amorphous InGaZnO4, O atom (bonded to 1 In and 2 Ga; 3.88 Å from the defect) at interstitial H (charge +1; as a hydroxyl; nearest metals Ga at 2.4 Å, Zn at 2.5 Å, Zn at 2.7 Å, Zn at 2.8 Å and Ga at 2.9 Å) | DFT (r2SCAN) (remark: not checked against measurements; a learned potential made the glass; includes a lasting rearrangement of the glass; without the cell's charged background, about 0.2 eV higher per unit of positive charge; with the core hole its sign may differ) | initial-state O 1s binding-energy shift (relative to its element's mean in the defect-free film): 0.55 eV | initial-state O 1s binding-energy shift (relative to the same atom without the defect): 0.08 eV